Computed values

r2SCAN with HSE06 band edges run on beta-Si3N4 in P63/m, H on N's site, site 2c at 1/3 2/3 0.25, in the growth that favours it most finished: formation energy E_f of the defect with charge -4 for a Fermi level at the top of the valence band = 24.82 eV
hybrid DFT (HSE06) run on Na3SbO3 in I-43m, interstitial H finished: donor level (0/+) above Ev = 2.35 eV, donor level (0/+) below Ec = 1.73 eV, acceptor level (−/0) above Ev = 2.45 eV, acceptor level (−/0) below Ec = 1.63 eV
DFT (r2SCAN) run on two-layer pseudowollastonite (calcium metasilicate), (110)-oriented surface, terminated by a half layer of CaO2 over O, CaSiO, O, O, CaSi and 2 O finished: occupied surface-state energy referenced to the valence band top = 0.76 eV, energy of the lowest unoccupied surface state below the CBM = 0.57 eV, isotropic surface stress f (tensile positive) = 0.1 N/m
r2SCAN+U+rVV10 run on In2TiF6 in C2/m, monoclinic finished: energy cost of exfoliation per unit area (ΔE_exf) = 14.7 meV/Å^2, energy of exfoliation = 39 meV per atom, monolayer ionization energy = 6.13 eV, monolayer electron affinity = 3.70 eV, layer thickness between outermost atomic planes = 4.18 Å
r2SCAN with HSE06 band edges run on Ca3Ga2N4 in C2/c, monoclinic, substitutional oxygen impurity at the nitrogen site (O_N), 8f site at (0.16, 0.08, 0.57), most favorable growth conditions for the defect finished: formation energy E_f of the defect with charge +1 for a Fermi level at the top of the valence band = -0.32 eV
r2SCAN+rVV10 with HSE06 band edges run on AgScP2S6 in P-31c, trigonal, vacancy on the phosphorus sublattice (V_P) finished: ZPL for capture of a valence-band hole (initial charge state 0) = 1.49 eV, reorganization energy for hole capture by the q = 0 defect = 0.95 eV, ⟨ħω⟩ (h⁺ capture, initial q = 0) = 18 meV, lower limit of the Huang-Rhys parameter for hole capture at q = 0 = 53.6, classical barrier for nonradiative hole capture in charge state 0 = 0.07 eV
r2SCAN with HSE06 band edges run on SrSnSi3O9 in P-6c2, hexagonal, vacancy on the silicon sublattice (V_Si) finished: double acceptor level (2−/−) above Ev = 3.12 eV, double acceptor level (2−/−) below Ec = 2.61 eV, triple acceptor level (3−/2−) above Ev = 4.35 eV, triple acceptor level (3−/2−) below Ec = 1.38 eV, transition level (4−/3−) above Ev = 4.80 eV, transition level (4−/3−) below Ec = 0.93 eV
DFT (r2SCAN) run on CaBe2Ge2-type SrPd2Sb2, dilute-limit Si incorporation (remark: it replaces Sb; with a chemical potential of -0.63 eV for the replaced atom) finished: heat of solution with respect to the pure elemental solute = -0.41 eV
r2SCAN with HSE06 band edges run on Sr2CoTaO6 in Fm-3m, Ta on Co's site, in the growth that favours it most (remark: further charges may be stable) finished: formation energy E_f of the defect with charge +2 for a Fermi level at the top of the valence band = -4.85 eV, formation energy E_f of the defect with charge +1 for a Fermi level at the top of the valence band = -1.37 eV
r2SCAN+U+rVV10 run on CsTi2Cl7 in P21/m, (100) surface, ending in Cs over Cl finished: magnetic moment within the atomic spheres of the uppermost Ti atoms = 0.78 μ_B
r2SCAN+rVV10 with HSE06 band edges run on InSbS3 in Pnma, orthorhombic, sulfur-on-antimony antisite defect (S_Sb), under the most favorable growth conditions for the defect finished: formation energy ΔEf with the Fermi level at the center of the bandgap = 1.16 eV
DFT (r2SCAN) run on Y3Ni6Ga2(211) surface in Im-3m, cubic, terminated by a half layer of Ga over Y finished: outward shift δz of outer Ga atoms with respect to mid-slab = -0.15 Å
r2SCAN+rVV10 run on La4PSe3(110) surface in Cmmm, orthorhombic, terminated by 2 La over PSe finished: work function φ = 3.40 eV
r2SCAN+rVV10 run on germanium disulfide (GeS2) in P42/nmc, tetragonal, (001)-oriented surface, terminated by S over Ge finished: γ_surf = 0.16 J m-2
r2SCAN+rVV10 with HSE06 band edges run on SrCa8As6 in R-3, O on As's site finished: emission FWHM at 300 K for hole capture in charge state 0 = 0.44 eV
DFT (r2SCAN) run on Pr3NbO7(001) surface in Cmcm, orthorhombic, terminated by a half layer of PrNb over 2 O finished: outward shift δz of outer Pr atoms with respect to mid-slab = -0.26 Å, outward shift δz of outer Nb atoms with respect to mid-slab = -0.15 Å